DFT results

With PBEsol, we obtain for MoWO6 [Pma2] (remark: doubtful: the cell and its end members may not have kept one structure) an energy of mixing from WO3 and MoO3 in the Pbcm structure of 3.419 meV/atom.